DFT results

* Cu$_{6}$Hf$_{2}$TaAs$_{6}$ (No. 162), under biaxial strain of -3% in the (11$\bar{2}$0) plane: PET-OMAD-S (machine-learned potential) strain energy 15.44 meV atom⁻¹, ⟨σ$_{∥}$⟩ (tension positive) -5.418 GPa
* Ti$_{10}$TaNb (No. 12), under biaxial strain of +1.2% in the (001) plane: r2SCAN meta-GGA cell parameter a 8.266 angstrom, b lattice parameter 8.287 angstrom, unit cell dimension c 6.474 angstrom, crystallographic density D$_{x}$ 5.947 g cm⁻³, mean nearest-neighbor separation 2.886 angstrom, shortest Ta–X distance (X in the first shell) 2.916 angstrom
* FeNi3S4 (P-43m), +2% biaxial strain in the (001) plane: r2SCAN meta-GGA net magnetization 0.04 μB/atom
* Ge$_{2}$SeTe (No. 8): MACE-MPA-0 (machine-learned potential) (remark: doubtful: it includes the strain energy of another functional's geometry) enthalpy of formation -0.13 eV atom⁻¹
* Ta$_{2}$MnS$_{2}$Se$_{4}$ (No. 156), ISPIN = 1: vdW-DF density of states N(E) averaged over approximately E$_{F}$ ± 0.4 eV 0.768 states/eV per atom
* MgAgGaSe$_{3}$ (No. 8): mBEEF enthalpy of formation -0.77 eV atom⁻¹
* ZrVCu2Ga4 (P4mm), -3% uniaxial strain along [100]: HSE06 hybrid DFT density of states N(E) averaged over approximately E$_{F}$ ± 0.2 eV 0.412 states/eV per atom, strain energy 6.027 meV atom⁻¹, longitudinal stress in uniaxial tension (+) or compression (−) -3.966 GPa
* Cd$_{4}$SnSTe$_{2}$Se$_{2}$ (No. 12): SevenNet-0 (machine-learned potential) enthalpy of formation -0.42 eV atom⁻¹